With r2SCAN, we obtain for orthorhombic Ti6Nb2VZn3 (space group Cmmm, orthorhombic) ((001)-plane biaxial strain: +2.4%) (remark: without LO-TO splitting) a top zone-centre optical mode of 250 cm⁻¹. Calculations on In2Al2SbAs3 (space group P-4m2) with PBEsol+D3(BJ)-ATM (remark: without LO-TO splitting) yield a top zone-centre optical mode of 353 cm⁻¹. Calculations on monoclinic TiMoReS6 (space group Cm, monoclinic) with r2SCAN+D3(BJ) (remark: without LO-TO splitting) yield a top zone-centre optical mode of 431 cm⁻¹. Calculations on Y2CN2O2 (space group P-3m1) (+1.5% biaxial strain in the (0001) plane) with PBEsol (remark: without LO-TO splitting) yield a top zone-centre optical mode of 2123 cm⁻¹. Calculations on monoclinic ordered Sn0.875Ge0.125AsSe (space group P2, monoclinic) (at 3 GPa) with r2SCAN+D3(BJ) (remark: without LO-TO splitting) yield a top zone-centre optical mode of 296 cm⁻¹. With SevenNet-0 (machine-learned potential), we obtain for rhombohedral In5NAs3Sb (space group R3m, rhombohedral) (remark: without LO-TO splitting) a top zone-centre optical mode of 482 cm⁻¹. With r2SCAN, we obtain for cubic LiAgTe (space group F-43m, cubic) (remark: without LO-TO splitting) a top zone-centre optical mode of 202 cm⁻¹. Calculations on trigonal NbMo3C2N2 (space group P-3m1, trigonal) with MACE-MPA-0 (machine-learned potential) (remark: without LO-TO splitting) yield a top zone-centre optical mode of 554 cm⁻¹. With HSE06, we obtain for rhombohedral CsFeF6 (space group R-3m, rhombohedral) (remark: without LO-TO splitting) a top zone-centre optical mode of 686 cm⁻¹. With r2SCAN, we obtain for orthorhombic MgPt5 (space group Cmmm, orthorhombic) (+1.5% uniaxial deformation along [100]) (remark: without LO-TO splitting) a top zone-centre optical mode of 287 cm⁻¹. Calculations on ScSbSe3 (space group P21/m) (+2% uniaxial strain along [100], other dimensions held) with PET-OMAD-S+D3(BJ) (machine-learned potential) (remark: without LO-TO splitting) yield a top zone-centre optical mode of 266 cm⁻¹. Calculations on trigonal Al3PSb2 (space group P3m1, trigonal) with PBEsol (remark: without LO-TO splitting) yield a top zone-centre optical mode of 419 cm⁻¹. With PBEsol, we obtain for Ru3IrGeSi3 (space group R3) (remark: without LO-TO splitting) a top zone-centre optical mode of 429 cm⁻¹. Calculations on monoclinic vanadium pentafluoride (space group Cc, monoclinic) (at 1 GPa) with HSE06+D3(BJ) (remark: without LO-TO splitting) yield a top zone-centre optical mode of 875 cm⁻¹. Calculations on orthorhombic strontium hafnate (space group Cmcm, orthorhombic) (constrained to the SrPtO3 lattice) with r2SCAN (remark: without LO-TO splitting) yield a top zone-centre optical mode of 832 cm⁻¹. With LDA, we obtain for Pb3HgSTe3 (space group R3m) (remark: without LO-TO splitting) a top zone-centre optical mode of 183 cm⁻¹.